Computed values

Formula	Method	Remark	E_seg relative to the same defect in bulk RuAl (negative = bound) [eV]
transport of a substitutional Cl atom with an accompanying vacancy on the Ru sublattice along the Σ3 (111)[1-10] symmetric tilt grain boundary of CsCl-prototype RuAl	r2SCAN	not checked against measurements	-3.13